When an unsaturated bond on a Si atom bonded to three other Si atoms, close to the interface of Al2O3 on Si(001) (0.5 Å into the Si from interface 2, the lower (001) face of Si against Al2O3, total charge 0, reaction: among the atoms of Si-Cl + H2O, a step that breaks Si-Cl, Al-O and O-H and forms Si-O, Al-Cl and O-H) is calculated with HSE06 + transition-state theory with a kT/h prefactor (remark: one path at one site in one model; a more direct path may be much lower; more than one step, with one saddle converged; not checked against measurements), the log10 kf (kf in s⁻¹, ZPE-corrected) at 125 °C is 6.0 and the log10 kf (kf in s⁻¹, ZPE-corrected) at 400 °C is 9.1.
We ran HISS + transition-state theory with a kT/h prefactor on an O vacancy near the interface of La-doped HfO2/SiO2 on Si(001) (0.3 Å into the amorphous SiO2 from interface 3, the second interface of SiO2 with HfO2, total charge 0, reaction: the O vacancy + H2 → 2 H on its cations) (remark: one path at one site in one model; not checked against measurements) and found that its log10 kf (kf in s⁻¹, ZPE-corrected) at 125 °C is 10.7, its log10 kf (kf in s⁻¹, ZPE-corrected) at 400 °C is 11.8, its log10 of the reverse-reaction rate per second with zero-point vibrational energy correction, 125 °C is -6.6 and its log10 of the reverse-reaction rate per second with zero-point vibrational energy correction, 400 °C is 1.6.